{"compound": "MgAl", "space_group": "Pm-3m", "method": "r²SCAN", "D_calc [g/cm^3]": 2.26, "E_hull (compound itself excluded from the hull) [meV atom⁻¹]": 92, "atomization energy per atom [eV per atom]": 2.58, "D(E_F) [per eV per atom]": 0.34}